Calculated properties

Formula & Space group & Case & measured & Theory & Result \\
\hline
MgSn2Sb2 & R-3m, no. 166 & - & - & PBEsol & stiffness matrix element C33 59.44 GPa; stiffness matrix element C44 29.30 GPa; Poisson's ratio (Hill) 0.279; vL (polycrystal) 3.614 km/s; vt (polycrystal) 2.001 km/s; Debye temperature ΘD from the average sound velocity 219.4 K \\
YHfGe & P4/nmm & - & - & PBEsol & stiffness matrix element C33 184.2 GPa; stiffness matrix element C44 49.70 GPa; Poisson's ratio (Hill) 0.280; vL (polycrystal) 4.278 km/s; vt (polycrystal) 2.365 km/s; Debye temperature ΘD from the average sound velocity 279.5 K \\
ZrPt6Ag & P4/mmm & - & - & PBEsol & stiffness matrix element C33 325.9 GPa; stiffness matrix element C44 107.3 GPa; Poisson's ratio (Hill) 0.340; vL (polycrystal) 4.438 km/s; vt (polycrystal) 2.186 km/s; Debye temperature ΘD from the average sound velocity 292.3 K \\
epsilon-titanium monoxide & - & - & TiO (phase not stated): Debye temperature = 436 K (calorimetric, from heat capacity near 40 K, apparently counted per formula unit rather than per atom) & PBEsol & stiffness matrix element C33 437.0 GPa; stiffness matrix element C44 154.9 GPa; Poisson's ratio (Hill) 0.250; vL (polycrystal) 9.063 km/s; vt (polycrystal) 5.235 km/s; Debye temperature ΘD from the average sound velocity 799.8 K \\
Rh4PdSi2 & R-3m, no. 166 & - & - & r2SCAN & stiffness matrix element C33 176.0 GPa; stiffness matrix element C44 99.03 GPa; Poisson's ratio (Hill) 0.389; vL (polycrystal) 5.182 km/s; vt (polycrystal) 2.206 km/s; Debye temperature ΘD from the average sound velocity 307.1 K \\
YSc4GaN6 & P3m1 & on the lattice of YSc4InN6 & - & HSE06 & stiffness matrix element C33 394.6 GPa; stiffness matrix element C44 85.08 GPa; Poisson's ratio (Hill) 0.271; vL (polycrystal) 7.808 km/s; vt (polycrystal) 4.375 km/s; Debye temperature ΘD from the average sound velocity 632.9 K \\
alpha-GaAgO2 & R-3m, no. 166 & - & - & r2SCAN & stiffness matrix element C33 451.1 GPa; stiffness matrix element C44 13.56 GPa; Poisson's ratio (Hill) 0.362 \\
Sc4AgCu2Zn & R-3m, no. 166 & - & - & r2SCAN & stiffness matrix element C33 160.5 GPa; stiffness matrix element C44 37.19 GPa; Poisson's ratio (Hill) 0.302; vL (polycrystal) 5.138 km/s; vt (polycrystal) 2.737 km/s; Debye temperature ΘD from the average sound velocity 346.7 K \\
Ta2PdSb3 & P-4m2, no. 115 & at the lattice parameters of Hf2PdSb3 & - & PBEsol & stiffness matrix element C33 182.3 GPa; stiffness matrix element C44 45.65 GPa; Poisson's ratio (Hill) 0.292; vL (polycrystal) 3.919 km/s; vt (polycrystal) 2.123 km/s; Debye temperature ΘD from the average sound velocity 253.7 K \\
strontium indate & R-3m, no. 166 & - & - & rev-vdW-DF2 & stiffness matrix element C33 196.1 GPa; stiffness matrix element C44 35.92 GPa; Poisson's ratio (Hill) 0.360 \\
Ba5Bi2OTe & P4/mmm, no. 123 & - & - & HSE06 & stiffness matrix element C33 56.66 GPa; stiffness matrix element C44 15.04 GPa; Poisson's ratio (Hill) 0.255; vL (polycrystal) 3.150 km/s; vt (polycrystal) 1.806 km/s; Debye temperature ΘD from the average sound velocity 175.7 K \\
W2AlC & P6_3/mmc, no. 194 & - & - & PBEsol & stiffness matrix element C33 373.3 GPa; stiffness matrix element C44 142.0 GPa; Poisson's ratio (Hill) 0.290; vL (polycrystal) 5.308 km/s; vt (polycrystal) 2.885 km/s; Debye temperature ΘD from the average sound velocity 406.9 K \\